Simulation summary

formula, space group, case, theory, remark, result
monoclinic HfO2, P21/c, "Sn on Hf's site, charge +1, spin 1/2, about C1 symmetry, nucleus: O with 3 Hf at 2.04 to 2.20 Å, 2.65 Å from the atom with the most spin", HSE06, -, net p spin on the atom (in its PAW sphere) 0.076 electrons
gaseous ZrCp(OH)3, -, name: (cyclopentadienyl)trihydroxozirconium, PBE0-D3(BJ)//ωB97X-D3(BJ), not checked against measurements; the ion is at best metastable, adiabatic electron affinity -0.45 eV; anion vertical detachment energy 0.83 eV